Computed values

[PET-OMat-S (machine-learned potential)] cubic Cr2AgTe4 (space group No. 227), biaxially strained by +1% in the (001) plane: strain energy Es = 0.916 meV per atom, direction-averaged in-plane stress σip (positive for tension) = 0.557 GPa
[LDA (VWN)] A15 V3Ge (space group Pm-3n): DOS within ~0.2 eV of EF = 1.508 states/eV per atom
[r²SCAN] monoclinic Cd5S3Se2 (space group No. 8), biaxially strained by +1.5% in the (001) plane: conduction-band effective mass = 0.12 m0
[PET-MAD-S 1.6 (machine-learned potential)] Al3P2As (space group P3m1): volume = 21.3 Å3/atom
[LDA] tetragonal Sr2NbTiO6 (space group No. 123), +6.75% shear, axes [110] and [001]: DOS within ~0.2 eV of EF = 0.182 states/eV per atom, strain energy Es = 15.34 meV per atom, τ = 6.053 GPa
[GGA-PBE] hexagonal Ag3Sb (space group No. 187), under biaxial strain of +2% in the (0001) plane, other dimensions fixed (remark: doubtful): DOS within ~0.2 eV of EF = 0.362 states/eV per atom, average Fermi velocity = 9.435 10⁵ m/s
[GGA-PBEsol] Ga4AsSb3 (space group Amm2): volume = 27.1 Å3/atom
[WC] hexagonal VTaC2 (space group No. 174), at a pressure of 20 GPa (remark: doubtful: the average over energy may be far from the value at the Fermi level itself, and can even change the other way): DOS within ~0.4 eV of EF = 0.430 states/eV per atom